Computed values

## Bi2AgSr (P4/nmm, tetragonal)
r2SCAN+rVV10 results
λ at the reflectance dip: 510 nm
reflectivity at the dip: 21 %

## Pd5Mg4Sb4 (R3m, rhombohedral)
r²SCAN results
λ at the reflectance dip: 580 nm
reflectivity at the dip: 14 %

## ZnSrSb2 (Pnma, orthorhombic)
r2SCAN+rVV10 results
λ at the reflectance dip: 540 nm
reflectivity at the dip: 35 %

## SnGaRhRu (F-43m, cubic)
r²SCAN results
λ at the reflectance dip: 430 nm
reflectivity at the dip: 36 %

## Pd2ScLaGe2 (P-3m1, trigonal)
r²SCAN results
λ at the reflectance dip: 580 nm
reflectivity at the dip: 38 %

## Sc6RuPt5 (Cmmm)
r²SCAN results
λ at the reflectance dip: 410 nm
reflectivity at the dip: 27 %

## V (P6_3/mmc, hexagonal)
r²SCAN results
λ at the reflectance dip: 470 nm
reflectivity at the dip: 55 %

## RhMoTaTi (F-43m, cubic)
r²SCAN results
λ at the reflectance dip: 690 nm
reflectivity at the dip: 57 %

## NbTi2Te (P4/mmm, tetragonal)
r²SCAN results
λ at the reflectance dip: 470 nm
reflectivity at the dip: 48 %

## CoMnZrHf (F-43m, cubic)
r²SCAN results
λ at the reflectance dip: 610 nm
reflectivity at the dip: 49 %

## SrC18 (P-62m, hexagonal)
r2SCAN+rVV10 results
λ at the reflectance dip: 460 nm
reflectivity at the dip: 14 %

## AgSn2Sb (R-3m)
r2SCAN+rVV10 results
λ at the reflectance dip: 620 nm
reflectivity at the dip: 79 %

## In3Se2 (Fdd2, orthorhombic)
r2SCAN+rVV10 results
λ at the reflectance dip: 490 nm
reflectivity at the dip: 48 %

## RuY3Br3 (P2_1/m, monoclinic)
r2SCAN+rVV10 results
λ at the reflectance dip: 440 nm
reflectivity at the dip: 26 %

## SnCu2S3 (Imm2, orthorhombic)
r²SCAN results
λ at the reflectance dip: 610 nm
reflectivity at the dip: 25 %

## Al6Cu4Sr (P-6m2, hexagonal)
r²SCAN results
λ at the reflectance dip: 490 nm
reflectivity at the dip: 62 %

## AlMo4 (I4/m, tetragonal)
r²SCAN results
λ at the reflectance dip: 390 nm
reflectivity at the dip: 55 %

## ScCu3Ba4O9 (Pm-3n, cubic)
r²SCAN results
λ at the reflectance dip: 730 nm
reflectivity at the dip: 7 %

## PdNi2MnN (P4/mmm, tetragonal)
r²SCAN results
λ at the reflectance dip: 470 nm
reflectivity at the dip: 42 %

## Sn2InTe3 (Immm, orthorhombic)
r2SCAN+rVV10 results
λ at the reflectance dip: 460 nm
reflectivity at the dip: 61 %

## In2Ir2RhMgY3 (Amm2, orthorhombic)
r²SCAN results
λ at the reflectance dip: 610 nm
reflectivity at the dip: 50 %

## PdBa2 (P6_3mc, hexagonal)
r2SCAN+rVV10 results
λ at the reflectance dip: 460 nm
reflectivity at the dip: 33 %

## InCu2Tb2 (P4/mbm, tetragonal)
r²SCAN results
λ at the reflectance dip: 530 nm
reflectivity at the dip: 43 %

## CoErSi2 (Cmcm, orthorhombic)
r²SCAN results
λ at the reflectance dip: 570 nm
reflectivity at the dip: 38 %

## Ga2ZnMg6 (Immm, orthorhombic)
r²SCAN results
λ at the reflectance dip: 640 nm
reflectivity at the dip: 21 %

## ScLaS2 (R3m, rhombohedral)
r²SCAN results
λ at the reflectance dip: 400 nm
reflectivity at the dip: 12 %

## Sn2In3IrSc3 (P-62m, hexagonal)
r²SCAN results
λ at the reflectance dip: 570 nm
reflectivity at the dip: 45 %

## ZrSeCl (Pmmn, orthorhombic)
r2SCAN+rVV10 results
λ at the reflectance dip: 510 nm
reflectivity at the dip: 17 %

## YSrS2 (P4/mmm, tetragonal)
r²SCAN results
λ at the reflectance dip: 490 nm
reflectivity at the dip: 2 %

## In2Pd3Sc (P-3m1, trigonal)
r²SCAN results
λ at the reflectance dip: 490 nm
reflectivity at the dip: 40 %

## ZnFeLa2N (P4/mmm, tetragonal)
r²SCAN results
λ at the reflectance dip: 580 nm
reflectivity at the dip: 49 %

## Sn6Ir4Ca (I-42m, tetragonal)
r²SCAN results
λ at the reflectance dip: 450 nm
reflectivity at the dip: 46 %